Simulation summary

Formula & Case & Method & Remark & log10 of the uptake rate on TiN(100) over that on SiO$_2$ at 150 °C \\
\hline
bare TiN(100) surface versus an amorphous SiO$_2$ surface with 4.1 OH per nm² & initial uptake of tricarbonyl(cycloheptatriene)molybdenum after the inhibitor acetic acid (100 Pa; a full layer wherever it stays), precursor at 10 Pa & transition-state theory on rev-vdW-DF2//r2SCAN+rVV10 (no better than guessing on published processes) & this method missed its lab check on sticking probabilities; first steps on ideal surfaces, not a film's selectivity; one patch of a glass that a learned potential made; the slab has a lower form; this approach missed its lab check on selectivity; uptake on SiO2 may be too high; uptake on TiN(100) may be too low & -33.5 \\